r2SCAN meta-GGA gives monoclinic Na3Mn2AsO6 in C2/m (constrained to the Na3Mn2SbO6 lattice) a calculated minimum vertical band gap of 1.012 eV.